Calculated properties

r²SCAN+rVV10 gives a Si atom (in H3OSi; bonded to 2 H and O, and to 2 O of the surface) of the adsorbed product of the step O-SiH2(NHtBu)* + H2O → O-SiH2(OH)* + tBuNH2 (earlier: SiH2(NHtBu)2 binds at O-H and loses NHtBu as tBuNH2) on HfO₂(1̄11) (monoclinic, hydroxylated, 2.3 terminal OH nm⁻² + 2.3 bridging OH nm⁻²) (areal coverage of 0.76 per square nanometer) (remark: the product may have lower forms) a min. Si-H bond distance of 1.50 Å, a largest bond length d(Si–H) of 1.63 Å, a Si-O bond distance of 1.76 Å, a d_min(Si_ads–O_surf) of 1.64 Å, a longest adsorbate–surface Si–O bond of 1.76 Å and a height relative to the topmost heavy atom of the surface before adsorption of 0.4 Å.